{"formula": "Ni-Cu-Ga compound Ni₃CuGa", "sg": "Pnma", "xc": "r2SCAN", "theoretical density [g/cm³]": 9.23, "E_compound − E_competing phases [meV/atom]": 30, "atomisation energy per atom [eV/atom]": 4.33, "total DOS at the Fermi energy [per eV per atom]": 0.56}
{"formula": "Zn₂Sn₂SbAs₃", "sg": "C2", "xc": "r2SCAN+rVV10", "theoretical density [g/cm³]": 5.62, "E_compound − E_competing phases [meV/atom]": 14, "atomisation energy per atom [eV/atom]": 2.98}
{"formula": "lithium manganese iodide Li₂Mn₃I₈", "sg": "R3̄m", "xc": "r2SCAN+rVV10", "theoretical density [g/cm³]": 4.84, "atomisation energy per atom [eV/atom]": 2.92}
{"formula": "bismuth tin telluride Bi₂Sn₂Te₅", "sg": "P3̄m1", "xc": "r2SCAN+rVV10", "theoretical density [g/cm³]": 7.11, "E_compound − E_competing phases [meV/atom]": 3, "atomisation energy per atom [eV/atom]": 3.00}